Computed values

Calculations on gaseous MoBr2(CO) (name: dibromo(carbonyl)molybdenum) with PBE0-D3(BJ)//ωB97X-D3(BJ) (remark: not checked against measurements) yield a vertical ionization energy of 8.45 eV, an adiabatic ionization energy of 8.07 eV, a vertical electron affinity of 2.21 eV, an adiabatic electron affinity of 2.53 eV and an anion vertical detachment energy of 2.78 eV.
With HSE06-D3(BJ)//r2SCAN+rVV10, we obtain for the reaction MoOF4 → MoOF3* + F* (opening one of the surface's Si-Si bonds) on Si(100)-(2×1), with one H on each dimer atom (1.18 nm² cell) (remark: r2SCAN+rVV10 missed its lab check on barriers; a lower path may exist; a spin crossing wasn't calculated; a structure isn't fully relaxed; an electron probably moves on adsorption) an activation barrier (from the adsorbed state) of 1.04 eV.
Calculations on an unsupported 8-cation-layer Hf0.5Zr0.5O2 (011) slab cleaved from the monoclinic P21/c phase (alternating Hf and Zr planes, bare surfaces) with one-shot HSE06 on r2SCAN+rVV10 orbitals and geometries (remark: not checked against measurements; the k-mesh can miss a band edge) yield an ionisation energy (mean of both faces) of 7.04 eV, an electron affinity (mean of both faces) of 1.65 eV and a calculated band gap (counting any surface states) of 5.4 eV.
Calculations on La/W co-substituted Pca2₁ Hf0.5Zr0.5O2 (La on 12.5% of cation sites, W on 6.25% of cation sites) (cell and ions relaxed to zero stress, single Hf13Zr13La4W2O64 SQS cell, single-domain state, 1 along the long axis, 3 along P measured from the fluorite phase) with r²SCAN (remark: not checked against measurements) yield an elastic constant C44 of 66 GPa, an elastic constant C55 of 45 GPa and an elastic constant C66 of 89 GPa.
Calculations on the reaction Rh(C2H4)2(acac)* + O* → Rh(CH3C(O)CHC(CH2)O)(C2H4)2* + OH* on Rh(111) (acac: acetylacetonate) with rev-vdW-DF2 (remark: this method puts whole depositions too far uphill) yield a reaction energy (each species adsorbed separately) of -0.05 eV.
With ωB97M-V//ωB97X-D3(BJ), we obtain for the gas-phase dissociative ionization e⁻ + GeH(OMe)3 → Ge(OMe)3 + H⁺ + 2 e⁻ (remark: not checked against measurements) a thermochemical threshold energy at 0 K of 16.91 eV.
Calculations on the reaction 2 WOF4(g) + 3 SiHCl3(g) + 3 H2(g) → W(s) + WO2F2(g) + 3 SiF2(g) + 9 HCl(g) with r2SCAN+rVV10//rev-vdW-DF2 (remark: this method missed its lab check, putting depositions too far uphill) yield an electronic reaction energy of 8.66 eV, a reaction free energy with each gas at 1 bar (200 °C) of 4.71 eV, a reaction free energy with each gas at 1 bar (300 °C) of 3.93 eV and a reaction free energy with each gas at 1 bar (400 °C) of 3.15 eV.
Calculations on dissociative electron attachment to gas-phase CH2=CF forming CH2C⁻ + F (parent molecule: 1-fluorovinyl radical) with ωB97M-V//ωB97X-D3(BJ) (remark: not checked against measurements) yield a thermochemical threshold energy at 0 K of 3.37 eV.
With rev-vdW-DF2//r2SCAN+rVV10, we obtain for the reaction [CH3O3S]* + Hf(NMe2)4 → NMe2* + [CH3O3S]Hf(NMe2)3 (Hf(NMe2)4 = tetrakis(dimethylamido)hafnium) at a full inhibitor layer of methanesulfonic acid (bound by MeSO3H + OH* → CH3SO3* + H2O; 3.4 per nm²) on amorphous SiO2 with 4.1 OH per nm² (1.45 nm² cell) (remark: not checked against measurements; one patch of a glass that a learned potential made; the separated products may be too high; the slab has a lower form) a reaction energy (from the separated reactants to the separated products) of -0.54 eV.
Calculations on polar orthorhombic (Pca21) HfO2 with 25% Zr on the cation sites, the dopants filling adjacent cation planes in turn, normal to the a axis (polarization flipped uniformly in a stress-free Hf24Zr8O64 cell, Pbcm route with oxygen moving to the other side of the cation planes) with GGA-PBEsol (remark: the same calculation in r2SCAN+rVV10 missed its lab check; real films switch at far lower fields) yield an intrinsic coercive field from the path's steepest slope (forward) of 17.0 MV/cm and an intrinsic coercive field from the path's steepest slope (backward) of 17.0 MV/cm.
With HSE06, we obtain for silicon-site iridium in β-Si3N4 (spin-polarized, total moment 0 μB at charge state +1 and 1 μB at charge state 0) (remark: such barriers missed their lab check, and real ones can be far lower) a classical capture barrier from the configuration-coordinate curves (hole capture at charge 0) of 0.30 eV and a Marcus capture barrier (hole capture at charge 0) of 0.24 eV.
Calculations on NbO2 [I41/a] with rev-vdW-DF2 yield a shortest Nb-Nb distance of 2.721 Å, a shortest Nb-O distance of 1.933 Å and a shortest O-O distance of 2.695 Å.